crystal; space group; case; theory; result
IGZO; P2/m; Li–Hf defect pair (Li_Zn–Hf_In), Ga and Zn ordered in rows, charge +1, spin 1/2, on the In site with 6 O at a mean 2.19 Å, about C1 symmetry, nucleus: Zn with 4 O at 1.93 to 1.98 Å, 2.52 Å from the atom with the most spin; DD-PBE0 on HSE06 geometries; "⁶⁷Zn electric quadrupole coupling e²qQ/h -6.79 MHz; local spin population from Voronoi analysis 0.008 electrons"
wurtzite ZnO; P63mc; Pb on Zn's site, charge +1, spin 1/2, about C3v symmetry, nucleus: Zn with 4 O at 1.94 to 2.00 Å, 3.34 Å from the atom with the most spin, mean of 6 alike; hybrid DFT (HSE06); "⁶⁷Zn electric quadrupole coupling e²qQ/h 9.54 MHz; η 0.68; local spin population from Voronoi analysis 0.002 electrons"